crystal & space group & case & functional & result \\
\hline
La6AuAg2 & P-3m1 & (10-10) surface, 9.4 Å film & GGA-PBEsol & mean NN distance 3.095 Å; film thickness measured between the outermost atomic centers 8.409 Å; separation of the closest pair of atoms 3.014 Å \\
Th2Ge & - & film with its surfaces parallel to the (101) planes, about 12 Å thick, with Ga for the outermost Ge & GGA-PBEsol & mean NN distance 3.032 Å; distance between the outermost atomic planes 9.730 Å; nearest-neighbor distance between a substituted site and the rest of the film 2.933 Å \\